Simulation summary

Mo2NiAs (P21/m) | r²SCAN | average Mo-site bond length (first coordination sphere): 2.706 angstrom
Mo3Te2S2 (C2/m) | PBEsol | average Mo-site bond length (first coordination sphere): 2.379 angstrom